First-principles data

- CuMn₃O₈ (R3̄m, rhombohedral): r2SCAN+U+rVV10 average Bader charge of Cu 1.44 e, average Bader charge of Mn 2.00 e, average Bader charge of O -0.93 e
- Nb2Ir2GaSb (I-42d): r²SCAN average Bader charge of Nb 1.44 e, average Bader charge of Ir -1.67 e, average Bader charge of Ga 0.32 e, average Bader charge of Sb 0.14 e